| compound | space group | system | functional | remark | result |
|---|---|---|---|---|---|
| OH-terminated amorphous Al2O3 (7.2 OH nm⁻²) | - | reaction O-H* + WCl5 → O-WCl4* + HCl at a full inhibitor layer of bis(dimethylamino)dimethylsilane (bound by SiMe2(NMe2)2 + H* → SiC4H12N* + C2H7N; 1.8 per nm²), surface cell area 1.11 nm², p = 10 Pa | transition-state theory on rev-vdW-DF2//r2SCAN+rVV10 | not checked against measurements; from a constrained structure, not a true saddle; one patch of a glass that a learned potential made; the slab has a lower form; the top may be a constrained point on the way into the layer; with estimated vibrations | log10 of the surface reaction rate constant relative to the adsorbed state, k in s⁻¹, T = 400 °C 9.0 |
| single ruthenium adatom on W(110) whose surface layer is a quarter Mn | - | - | transition-state theory on r2SCAN+rVV10 with PBEsol's prefactor | not checked against measurements; the added element's arrangement is assumed | site-to-site jump frequency per path along the easiest direction at 25 °C 3.1e-06 s⁻¹; site-to-site jump frequency per path along the easiest direction at 100 °C 0.011 s⁻¹; site-to-site jump frequency per path along the easiest direction at 250 °C 130 s⁻¹; site-to-site jump frequency per path along the easiest direction at 400 °C 23000 s⁻¹ |
| breaking of the Ge–Cl bond in Ge(OH)3-Cl by aqueous OH⁻ | - | 3 additional explicit H₂O, etchant at 1 mol L⁻¹, associative reaction path | ωB97M-V/SMD//B3LYP-D4 | this method missed its lab check | ΔEel(separated reactants → product complex) -156.4 kJ mol⁻¹ |
| disilicon dinitride oxide | Cmc21 | vacancy–N complex (V_O–N_O), charge +1, atom: N with 2 Si at 1.61 Å, part of the defect | r2SCAN ΔSCF | such values missed their lab check | N 1s core-electron binding energy shift (ΔCEBE) relative to the pristine lattice -2.11 eV; initial-state component of the nitrogen 1s XPS chemical shift, referenced to the defect-free host -1.78 eV; ΔEB(N 1s) due to final-state effects (vs. the pristine host) -0.33 eV |
| m-hafnia | - | Cr replacing Hf (Cr_Hf), charge -1, spin 3/2, about C1 symmetry, nucleus: O with 1 Cr at 2.09 Å and 3 Hf at 2.13 to 2.24 Å, 2.09 Å from the atom with the most spin | DD-PBE0 on HSE06 geometries | - | isotropic part of the ¹⁷O hyperfine tensor 2.22 MHz; b(¹⁷O) in A∥ = a + 2b 0.77 MHz; CQ(¹⁷O) -1.77 MHz; N↑ − N↓ in the atom's Voronoi cell 0.008 electrons |
| the first intermediate in the aqueous cleavage of the Ge-Ge bond of GeH3-GeH3 (a cluster model of germanium) by F⁻ | - | 3 further explicit waters, etchant at 1 mol/L, direct path with no adduct; at this point: with the bond broken and a new group on the center | ωB97M-V/SMD//B3LYP-D4 | - | Ge-Ge WBO (bond to leaving group) 0.08; IAO charge on the central Ge atom 0.81 e; charge of the departing Ge atom in the intrinsic atomic orbital basis -0.32 e; new-bond Ge–F Wiberg index 0.49 |
| wurtzite zinc oxide | P63mc | vacancy–Ga complex (V_Zn–Ga_Zn), charge 0, spin 1/2, about C1 symmetry, nucleus: Zn with 4 O at 1.92 to 2.01 Å, 2.01 Å from the atom with the most spin | DD-PBE0 on HSE06 geometries | the isotropic part lacks core polarization | isotropic hyperfine coupling constant of ⁶⁷Zn -17.5 MHz; ⁶⁷Zn anisotropic hyperfine constant b (A∥ = a + 2b) 2.30 MHz |
| dissociation of adsorbed RhCl into adsorbed Rh and Cl on Rh(211) | - | - | optB88-vdW//rev-vdW-DF2 | the same calculation in rev-vdW-DF2 missed its lab check | activation energy from the adsorbed reactant 0.19 eV |